compound & system & method & remark & shortest axis of the pseudocubic unit cell [Å] & intermediate pseudocubic lattice parameter [Å] & largest pseudocubic lattice parameter [Å] \\
\hline
t-ZrO2 (space group P42/nmc) with uncompensated vacancies on 1.56% of the O sublattice & in-plane lattice fixed to that of the (111)-oriented polar phase under 0% biaxial strain, own lowest-energy orientation, Zr32O63 supercell & r²SCAN+rVV10 & not checked against measurements & 5.079 & 5.080 & 5.208 \\